Computed values

Task: estimate the r²SCAN result for CeGa2 (P6/mmm).
Answer: volume 22.6 Å³ per atom

Task: estimate the r²SCAN result for Sc6GeP2Se3 (C2/m).
Answer: mean Bader basin volume (Sc) 11.1 Å³, mean Bader basin volume (Ge) 29.5 Å³, mean Bader basin volume (P) 27.9 Å³ and mean Bader basin volume (Se) 29.4 Å³

Q: What does r²SCAN+SOC give for PtIrI6Br (P312)?
A: The valence spin splitting is 0.00 meV, the valence spin splitting coefficient α is 0.08 eV Å and the conduction spin splitting is 59 meV.

Task: estimate the r²SCAN result for Y2CoZn (Amm2).
Answer: plasma frequency 2.15 eV, rms Fermi velocity 2.50 ×10⁵ m/s, resistivity times mean free path 28.8 ×10⁻¹⁶ Ω m², lowest plasma frequency 1.59 eV, highest plasma frequency 2.94 eV and resistivity times mean free path along best axis 16.9 ×10⁻¹⁶ Ω m²